Calculations on orthorhombic intermetallic Ca₂Al₃Ga₅ (space group No. 38) with PET-OMAD-S (machine-learned potential) yield a ΔE_f of -0.3 eV/atom. With MACE-MPA-0 (machine-learned potential), we obtain for rhombohedral intermetallic Hf₃Fe₄In (space group No. 166) a ΔE_f of -0.2 eV/atom.